Calculated properties

formula  system  method  remark  average initial-state O 1s core-level binding energy shift relative to the same atoms in the defect-free structure [eV]
amorphous In-Ga-Zn-O (In:Ga:Zn = 1:2:1)  13 O atoms (those within 4 Å of the defect) at an O vacancy holding one H (charge +1; as H on metal; the missing O was bonded to 1 In, 1 Ga and 1 Zn; nearest metals Ga at 1.8 Å, Zn at 2.3 Å, In at 2.6 Å, Ga at 3.2 Å and Zn at 3.3 Å)  r2SCAN meta-GGA  not checked against measurements; a learned potential made the glass; without the cell's charged background, about 0.2 eV higher per unit of positive charge  0.07
amorphous In-Zn oxide (In:Zn = 2:1)  12 O atoms (those within 4 Å of the defect) at an O vacancy (charge 0; the missing O was bonded to 3 In and 1 Zn; nearest metals Zn at 1.8 Å, In at 1.8 Å, In at 2.5 Å, In at 2.7 Å and Zn at 3.8 Å)  r2SCAN meta-GGA  not checked against measurements; a learned potential made the glass  -0.10
amorphous oxide of In and Ga in the atomic ratio 1:1  22 non-hydroxyl O atoms (those within 4 Å of the defect) at an O vacancy holding two H (charge +2; as one H on metal and a hydroxyl; the missing O was bonded to 3 Ga; nearest metals Ga at 1.9 Å, Ga at 2.0 Å, Ga at 2.4 Å, In at 3.3 Å and Ga at 3.3 Å)  r2SCAN meta-GGA  not checked against measurements; a learned potential made the glass; without the cell's charged background, about 0.2 eV higher per unit of positive charge  0.16
amorphous In-Ga-Zn-O (In:Ga:Zn = 5:1:3)  11 non-hydroxyl O atoms (those within 4 Å of the defect) at interstitial H (charge +1; as a hydroxyl; nearest metals Zn at 2.3 Å, Zn at 2.4 Å, Zn at 2.6 Å, In at 2.8 Å and Zn at 3.0 Å)  r2SCAN meta-GGA  not checked against measurements; a learned potential made the glass; without the cell's charged background, about 0.2 eV higher per unit of positive charge  0.15